Simulation summary

Crystal & Space group & System & Functional & Remark & Result \\
\hline
copper(001) surface & Fm-3m & 14.3 Å thick film & DFT (PBEsol) & - & density of states N(E) averaged over approximately EF ± 0.2 eV 0.283 states/eV per atom \\
B2 nickel monoaluminide & Pm-3m & - & DFT (PBEsol) & - & density of states N(E) averaged over approximately EF ± 0.2 eV 0.427 states/eV per atom; mean Fermi speed 7.218 10⁵ m/s \\
TiGeSi & P2/c & (001) surface, 4.3 Å film & DFT (PBEsol) & - & density of states N(E) averaged over approximately EF ± 0.2 eV 0.810 states/eV per atom \\
HfNbO4(100) surface & Pmmn & 5.4 Å thick film & PW91 & - & density of states N(E) averaged over approximately EF ± 0.2 eV 0.312 states/eV per atom \\
TaW2(001) surface & Fmmm & 6.7 Å thick film & DFT (PBEsol) & - & density of states N(E) averaged over approximately EF ± 0.2 eV 0.923 states/eV per atom \\
NaHg & Cmcm & (001) surface, 8.0 Å film & DFT (PBE) & - & density of states N(E) averaged over approximately EF ± 0.2 eV 0.451 states/eV per atom \\
MoSeTe & P2_1/m & sheet, layer count 1 & r2SCAN+D3(BJ) & - & density of states N(E) averaged over approximately EF ± 0.2 eV 0.322 states/eV per atom \\
InAl3 & P6_3/mmc & - & RPBE & doubtful & density of states N(E) averaged over approximately EF ± 0.2 eV 0.382 states/eV per atom \\